DFT results

crystal  case  method  remark  result
amorphous InGaZnO4 of low density (4.75 g/cm³)  In atom (bonded to 6 O; 3.64 Å from the defect) at interstitial H (charge +1; as a hydroxyl; nearest metals Ga at 2.4 Å, Zn at 2.6 Å, In at 2.7 Å, Ga at 3.2 Å and Zn at 3.3 Å)  LAK on r2SCAN geometries  such values missed their lab check, which had only other elements; a learned potential made the glass; includes a lasting rearrangement of the glass  indium-115 quadrupolar coupling C_Q -190 MHz
amorphous InGaZnO_x (In/Ga/Zn molar ratio 3/2/1)  In atom (bonded to 5 O; 2.64 Å from the defect) at an O vacancy (charge +2; the missing O was bonded to 4 In; nearest metals In at 2.4 Å, In at 2.4 Å, In at 2.6 Å, In at 2.7 Å and Ga at 3.3 Å)  r²SCAN  such values missed their lab check, which had only other elements; a learned potential made the glass; includes a lasting rearrangement of the glass  indium-115 quadrupolar coupling C_Q 235 MHz; η$_{Q}$ 0.86
amorphous In-Ga-Zn oxide (In:Ga:Zn = 10:1:1)  In atom (bonded to 4 O and 1 H; to 4 O without the defect; 2.24 Å from the defect) at an O vacancy holding one H (charge -1; as H on metal; the missing O was bonded to 3 In; nearest metals In at 1.8 Å, In at 2.2 Å, In at 2.2 Å, In at 2.9 Å and In at 3.6 Å)  LAK on r2SCAN geometries  such values missed their lab check, which had only other elements; a learned potential made the glass; it may ionize in a larger cell; metals trap two of the electrons, and in HSE06 such forms are almost never as stable as charge +1  indium-115 quadrupolar coupling C_Q 228 MHz
In-Ga-O in the amorphous phase (In:Ga at. ratio 2:1)  In atom (bonded to 5 O at 2.07 to 2.32 Å), sample 5, generated by quenching, no defect introduced  r²SCAN  such values missed their lab check, which had only other elements; a learned potential made the glass  indium-115 quadrupolar coupling C_Q 143 MHz; η$_{Q}$ 0.88
amorphous InGaZnO_x (In/Ga/Zn molar ratio 4/1/1)  In atom (bonded to 4 O at 2.06 to 2.09 Å), sample 7, generated by quenching, no defect introduced  r²SCAN  such values missed their lab check, which had only other elements; a learned potential made the glass  indium-115 quadrupolar coupling C_Q -164 MHz; η$_{Q}$ 0.87
In-Zn-O in the amorphous phase (In:Zn at. ratio 2:1)  In atom (bonded to 5 O at 2.07 to 2.23 Å) (the lower in coupling of 2 such), sample 5, generated by quenching, no defect introduced  HSE06 on r2SCAN geometries  such values missed their lab check, which had only other elements; a learned potential made the glass  indium-115 quadrupolar coupling C_Q -264 MHz
amorphous In-Ga-Zn oxide (In:Ga:Zn = 3:1:1)  In atom (with a share of the trapped electrons; neighbours O at 2.15, 2.20, 2.24, 2.27 and 2.44 Å; nearest metal In at 2.93 Å; 1.95 Å from the defect) at an O vacancy (charge 0; the missing O was bonded to 3 In and 1 Zn; nearest metals In at 2.0 Å, In at 2.1 Å, Zn at 2.5 Å, In at 2.7 Å and Zn at 2.9 Å)  LAK on r2SCAN geometries  such values missed their lab check, which had only other elements; a learned potential made the glass; it may ionize in a larger cell  indium-115 quadrupolar coupling C_Q -114 MHz; η$_{Q}$ 0.80
In-Ga-O in the amorphous phase (In:Ga at. ratio 1:2)  In atom (bonded to 5 O; 3.50 Å from the defect) at an O vacancy (charge +2; the missing O was bonded to 3 Ga; nearest metals Ga at 1.9 Å, Ga at 2.1 Å, Ga at 2.4 Å, Ga at 3.1 Å and In at 3.3 Å)  HSE06 on r2SCAN geometries  such values missed their lab check, which had only other elements; a learned potential made the glass  indium-115 quadrupolar coupling C_Q 222 MHz
amorphous InGaZnO_x (In/Ga/Zn molar ratio 2/1/2)  In atom (bonded to 5 O; 3.59 Å from the defect) at an O vacancy (charge 0; the missing O was bonded to 1 Ga and 3 Zn; nearest metals Zn at 1.2 Å, Ga at 1.9 Å, Zn at 2.3 Å, Zn at 2.6 Å and Zn at 3.6 Å)  HSE06 on r2SCAN geometries  such values missed their lab check, which had only other elements; a learned potential made the glass  indium-115 quadrupolar coupling C_Q 173 MHz
In-Zn-O in the amorphous phase (In:Zn at. ratio 5:1)  In atom (bonded to 6 O; to 5 O without the defect; 3.90 Å from the defect) at an O vacancy holding one H (charge +1; as H on metal; the missing O was bonded to 4 In; nearest metals In at 2.0 Å, In at 2.4 Å, In at 2.4 Å, In at 2.9 Å and In at 3.4 Å)  HSE06 on r2SCAN geometries  such values missed their lab check, which had only other elements; a learned potential made the glass  indium-115 quadrupolar coupling C_Q 316 MHz
amorphous In2O3  In atom (bonded to 6 O at 2.12 to 2.34 Å), defect-free, quenched sample 7  HSE06 on r2SCAN geometries  such values missed their lab check, which had only other elements; a learned potential made the glass  indium-115 quadrupolar coupling C_Q 160 MHz
In-Ga-O in the amorphous phase (In:Ga at. ratio 1:5)  In atom (bonded to 6 O; 3.66 Å from the defect) at interstitial H (charge -1; as a hydroxyl; nearest metals Ga at 2.4 Å, In at 2.6 Å, Ga at 2.7 Å, Ga at 2.9 Å and Ga at 2.9 Å)  r²SCAN  such values missed their lab check, which had only other elements; a learned potential made the glass; metals trap two of the electrons, and in HSE06 such forms are almost never as stable as charge +1; the sign means little, as η is near 1  indium-115 quadrupolar coupling C_Q 230 MHz; η$_{Q}$ 0.99
In-Ga-O in the amorphous phase (In:Ga at. ratio 1:1)  In atom (bonded to 6 O; 3.79 Å from the defect) at an O vacancy with one H 2.1 Å away (charge -1; as H on metal; the missing O was bonded to 2 In and 1 Ga; the metals nearest to the vacant site are Ga at 1.6 Å, In at 2.0 Å, In at 2.2 Å, In at 3.7 Å and Ga at 3.7 Å)  r²SCAN  such values missed their lab check, which had only other elements; a learned potential made the glass; it may ionize in a larger cell; metals trap two of the electrons, and in HSE06 such forms are almost never as stable as charge +1; the sign means little, as η is near 1  indium-115 quadrupolar coupling C_Q -197 MHz; η$_{Q}$ 0.93
amorphous InGaZnO_x (In/Ga/Zn molar ratio 1/4/1)  In atom (bonded to 6 O at 2.12 to 2.42 Å), sample 3, generated by quenching, no defect introduced  r²SCAN  such values missed their lab check, which had only other elements; a learned potential made the glass  indium-115 quadrupolar coupling C_Q -105 MHz; η$_{Q}$ 0.66
amorphous InGaZnO_x (In/Ga/Zn molar ratio 1/3/2)  In atom (bonded to 6 O at 2.05 to 2.32 Å), sample 6, generated by quenching, no defect introduced  HSE06 on r2SCAN geometries  such values missed their lab check, which had only other elements; a learned potential made the glass  indium-115 quadrupolar coupling C_Q 221 MHz
In-Ga-O in the amorphous phase (In:Ga at. ratio 3:1)  In atom (bonded to 6 O; 2.99 Å from the defect) at interstitial H (charge +1; as a hydroxyl; nearest metals In at 2.7 Å, In at 2.7 Å, In at 2.8 Å, In at 2.9 Å and In at 3.0 Å)  HSE06 on r2SCAN geometries  such values missed their lab check, which had only other elements; a learned potential made the glass; includes a lasting rearrangement of the glass  indium-115 quadrupolar coupling C_Q 327 MHz
amorphous InGaZnO_x (In/Ga/Zn molar ratio 2/3/1)  In atom (bonded to 5 O; 2.82 Å from the defect) at interstitial H (charge -1; as a hydroxyl; nearest metals Zn at 2.4 Å, In at 2.5 Å, In at 2.5 Å, Ga at 2.7 Å and Ga at 2.7 Å)  HSE06 on r2SCAN geometries  such values missed their lab check, which had only other elements; a learned potential made the glass; metals trap two of the electrons, and in HSE06 such forms are almost never as stable as charge +1  indium-115 quadrupolar coupling C_Q 175 MHz
In-Zn-O in the amorphous phase (In:Zn at. ratio 1:2)  In atom (bonded to 5 O; 3.57 Å from the defect) at an O vacancy holding one H (charge +1; as H on metal; the missing O was bonded to 2 In and 2 Zn; nearest metals Zn at 2.0 Å, In at 2.1 Å, Zn at 2.1 Å, In at 2.5 Å and Zn at 2.9 Å)  HSE06 on r2SCAN geometries  such values missed their lab check, which had only other elements; a learned potential made the glass  indium-115 quadrupolar coupling C_Q -197 MHz
amorphous InGaZnO_x (In/Ga/Zn molar ratio 5/1/3)  In atom (neighbours O at 2.05, 2.13, 2.15, 2.17 and 2.38 Å; nearest metal Zn at 2.79 Å; 3.98 Å from the defect) at interstitial H (charge +1; as a hydroxyl; nearest metals Zn at 2.4 Å, Zn at 2.5 Å, Zn at 2.5 Å, In at 2.6 Å and In at 2.7 Å)  HSE06 on r2SCAN geometries  such values missed their lab check, which had only other elements; a learned potential made the glass; the structure isn't a minimum in HSE06; includes a lasting rearrangement of the glass  indium-115 quadrupolar coupling C_Q -275 MHz; η$_{Q}$ 0.72
In-Zn-O in the amorphous phase (In:Zn at. ratio 1:3)  In atom (bonded to 5 O; 3.45 Å from the defect) at an O vacancy (charge +2; the missing O was bonded to 1 In and 2 Zn; nearest metals Zn at 2.2 Å, In at 2.2 Å, Zn at 2.2 Å, Zn at 2.5 Å and Zn at 2.8 Å)  HSE06 on r2SCAN geometries  such values missed their lab check, which had only other elements; a learned potential made the glass  indium-115 quadrupolar coupling C_Q 300 MHz